Calculated properties

With DFT (LDA), we obtain for BiSAt [P21/m] a lowest optical phonon frequency at Γ (imaginary shown as negative) of 36.59 cm⁻¹.
Calculations on rhombohedral ScCoH$_{6}$ [R$\bar{3}$m] with DFT (r2SCAN) yield a m$_{h}$* (harmonic average over directions) of 0.232 m_0.